With r2SCAN+rVV10, we obtain for a shorted capacitor of polar (Pca21) Hf0.5Zr0.5O2 (001) between W(110) electrodes (8 cation planes thick, ordered alloy, bcc W strained to fit the film, abrupt single-domain model, polarization counted from cubic fluorite, with Pt in place of the metal of the electrode's first plane at its top interface, polarized away from the top interface, at the interface that the polarization points toward) (remark: not checked against measurements; an electrode reconstructed) an areal density of contacts from the film's O to the electrode's W of 8.8 per nm², a shortest length of contacts from the film's O to the electrode's W of 2.02 Å, a mean length of contacts from the film's O to the electrode's W of 2.08 Å, an areal density of contacts from the film's Zr to the electrode's W of 15.1 per nm², a shortest length of contacts from the film's Zr to the electrode's W of 2.84 Å and a mean length of contacts from the film's Zr to the electrode's W of 3.28 Å.